Calculated properties

* SrLi2Te2 (I4/mmm, No. 139): PET-OMAD-S (machine-learned potential) bulk modulus B 33 GPa
* K2MgPbTe4 (I-42m, No. 121): HSE06 hybrid DFT formation energy from the elements -0.79 eV atom⁻¹